Simulation summary

α-quartz SiO$_{2}$ [P3$_{2}$21, trigonal], Mg$_{\mathrm{Si}}$-S$_{\mathrm{O}}$ associate, charge 0, atom: S with 1 O at 1.74 Å and 1 Si at 2.16 Å, part of the defect
functional: r²SCAN ΔSCF
remark: such values missed their lab check, which had only other elements
S 2p binding energy minus that of sulfur substituting for oxygen in charge state 0: 1.65 eV
initial-state contribution to the S 2p core-level shift relative to substitutional S on the O site in charge state 0: 1.67 eV
final-state relaxation contribution to the S 2p BE shift (reference: S on the O sublattice at charge 0): -0.02 eV

diamond cubic Si [Fd-3m], Ge on Si's site next to S on Si's site, charge +2, atom: S with 3 Si at 2.39 to 2.40 Å and 1 Ge at 2.59 Å, part of the defect
functional: HSE06 ΔSCF on r²SCAN geometries
remark: such values missed their lab check, which had only other elements; one k-point can split like atoms by about 0.3 eV; less sure, as charge may have moved towards the hole
S 2p binding energy minus that of sulfur substituting for silicon in charge state 0: 1.34 eV

tungstenite (WS$_{2}$) [P6$_{3}$/mmc, hexagonal], N$_{\mathrm{S}}$-N$_{\mathrm{S}}$ associate, 2H polytype, at the measured lattice, charge 0, atom: S with 3 W at 2.42 to 2.45 Å and 1 N at 2.71 Å, 2.7 Å from the defect
functional: r²SCAN ΔSCF
remark: such values missed their lab check, which had only other elements
S 2p core-level binding energy shift from the defect-free crystal: -0.34 eV
S 2p BE shift due to initial-state effects, relative to the perfect lattice: -0.25 eV
ΔE$_{B}$(S 2p) due to final-state effects (vs. the pristine host): -0.09 eV